Calculated properties

Calculations on the aqueous cleavage of the Ge-H bond of GeH(GeH3)2-H (a cluster model of germanium) by OH⁻ (1 further explicit water, etchant at 1 mol/L, direct path with no adduct) with PBE0-D3(BJ)/SMD//B3LYP-D4 (remark: this method missed its lab check; no saddle was found, so a constrained structure stands in for it; with so few waters the separated reactants lie too high, so the etchant seems too reactive) yield a ΔG(TS1) vs. separated reactants (Ge-O forms, Ge-H breaks, 25 °C) of 101.2 kJ mol⁻¹.
With DLPNO-CCSD(T)/CBS//B3LYP-D4 plus ωB97M-V/SMD solvation, we obtain for hydrolysis of the Si–N bond in the SiBN cluster model Si(OH)₃-NHBH₂ by H2O in aqueous solution (3 further explicit waters, in pure water, associative path) (remark: this method missed its lab check; in ωB97M-V/SMD it lies below a neighboring minimum, so is no barrier from that side) a ΔG_TS1 vs. isolated reactants (Si–O bond making plus 2 H transfers, T = 25 °C) of 103.3 kJ mol⁻¹.
With PBE0-D3(BJ)/SMD//B3LYP-D4, we obtain for Mo–O bond cleavage in MoO₂(OH)-OMoO₂OH (a cluster model of MoO₃) by H₂O₂ in aqueous solution with the reagent's O–O bond left intact (3 further explicit waters, etchant at 1 mol/L, a path on which the metal first binds the new group) (remark: this method missed its lab check; no saddle was found, so a constrained structure stands in for it; includes the metal's uptake of water; the metal may hold too few waters; forms with a further bridge, which can be much lower, were left out) a relative Gibbs energy of TS1 (Mo-O formation, 25 °C, separated reactants taken as zero) of 16.1 kJ mol⁻¹.
Calculations on the oxidative attack of HO₂⁻ on the Si–Si bond of the Si(SiH₃)₂F–SiH₃ cluster model of Si in water (3 further explicit waters, etchant at 1 mol/L, multistep oxidation) with PBE0-D3(BJ)/SMD//B3LYP-D4 (remark: this method missed its lab check; no saddle was found, so a constrained structure stands in for it) yield a relative Gibbs energy of TS1 (Si-O formation, 25 °C, separated reactants taken as zero) of 27.7 kJ mol⁻¹.
Calculations on the aqueous cleavage of the Si-N bond of SiF3-N(SiH3)2 (a cluster model of silicon nitride) by HO2⁻ (keeping its O-O bond) (3 further explicit waters, etchant at 1 mol/L, associative path) with PBE0-D3(BJ)/SMD//B3LYP-D4 (remark: this method missed its lab check; no saddle was found, so a constrained structure stands in for it; in ωB97M-V/SMD it lies below a neighboring minimum, so is no barrier from that side) yield a relative Gibbs energy of TS1 (Si-O formation, 25 °C, separated reactants taken as zero) of 24.7 kJ mol⁻¹.
Calculations on the aqueous cleavage of the Sn-O bond of Sn(OH)3-OZn(OH)(H2O)2 (a cluster model of an oxide of In, Ga, Zn or Sn, such as IGZO or ITO) by H3PO4 (3 further explicit waters, etchant at 1 mol/L, a path on which the metal first binds the new group) with PBE0-D3(BJ)/SMD//B3LYP-D4 (remark: this method missed its lab check; no saddle was found, so a constrained structure stands in for it; includes the metal's uptake of water; the metal may hold too few waters; forms with a further bridge, which can be much lower, were left out) yield a relative Gibbs energy of TS1 (Sn-O formation, 25 °C, separated reactants taken as zero) of -94.3 kJ mol⁻¹.
Calculations on SiGe cluster model GeH(SiH₃)F-H undergoing Ge-H oxidation by H₂O₂ in water (3 further explicit waters, etchant at 1 mol/L, multistep oxidation) with DLPNO-CCSD(T)/CBS//B3LYP-D4 plus ωB97M-V/SMD solvation (remark: this method missed its lab check; in ωB97M-V/SMD it lies below a neighboring minimum, so is no barrier from that side) yield a ΔG_TS1 vs. isolated reactants (Ge–O bond making plus 2 H transfers, T = 25 °C) of 83.7 kJ mol⁻¹.
With LC-ωPBE-D3(BJ)/SMD//B3LYP-D4, we obtain for the aqueous cleavage of the Si-Si bond of Si(SiH3)F2-SiH3 (a cluster model of silicon) by F⁻ (3 further explicit waters, etchant at 1 mol/L, associative path) (remark: this method missed its lab check; no saddle was found, so a constrained structure stands in for it; in ωB97M-V/SMD it lies below a neighboring minimum, so is no barrier from that side) a relative Gibbs energy of TS1 (Si-F formation, 25 °C, separated reactants taken as zero) of 30.1 kJ mol⁻¹.
Calculations on the aqueous cleavage of the Si-Si bond of Si(OH)-Si at a corner of a ten-atom cage cut from silicon and capped with H, as on a (111) face (a cluster model of silicon) by HF (3 further explicit waters, etchant at 1 mol/L, associative path) with ωB97M-V/SMD//B3LYP-D4 (remark: this method missed its lab check; in ωB97M-V/SMD it lies below a neighboring minimum, so is no barrier from that side) yield a ΔG_TS1 vs. isolated reactants (Si–F bond making plus 2 H transfers, T = 25 °C) of 60.2 kJ mol⁻¹.
With r2SCAN-D4/SMD//B3LYP-D4, we obtain for aqueous-phase scission of the germanium–tin bond in GeF₃-SnH₃ (a molecular model for GeSn) by HF (3 further explicit waters, etchant at 1 mol/L, associative path) (remark: this method missed its lab check; no saddle was found, so a constrained structure stands in for it; in ωB97M-V/SMD it lies below a neighboring minimum, so is no barrier from that side) a relative Gibbs energy of TS1 (Ge-O formation, 25 °C, separated reactants taken as zero) of 29.9 kJ mol⁻¹.
Calculations on aqueous-phase In–O bond scission in the In₂O₃ cluster model In(OH)₂(H₂O)-OIn(OH)₂(H₂O) by HO₂⁻ without O–O cleavage in the anion (3 further explicit waters, etchant at 1 mol/L, a path on which the metal first binds the new group) with LC-ωPBE-D3(BJ)/SMD//B3LYP-D4 (remark: this method missed its lab check; no saddle was found, so a constrained structure stands in for it; includes the metal's uptake of water; the metal may hold too few waters; forms with a further bridge, which can be much lower, were left out) yield a relative Gibbs energy of TS1 (In-O formation, 25 °C, separated reactants taken as zero) of -50.7 kJ mol⁻¹.
With r2SCAN-D4/SMD//B3LYP-D4, we obtain for Si-Si bond oxidation by H₂SO₅ in water (silicon cluster model Si(SiH₃)F₂-SiH₃) (3 further explicit waters, etchant at 1 mol/L, its parts already together, multistep oxidation) (remark: this method missed its lab check; in ωB97M-V/SMD it lies below a neighboring minimum, so is no barrier from that side) a relative Gibbs energy of TS1 (Si-O bond forming and H transfer, 25 °C, separated reactants taken as zero) of 47.7 kJ mol⁻¹.